Calculated properties

compound & symmetry & case & theory & calculated band gap [eV] \\
\hline
trigonal Mn$_{2}$NiO$_{8}$ & P$\bar{3}$, No. 147 & nanosheet, 3-layer-thick film & HISS & 2.32 \\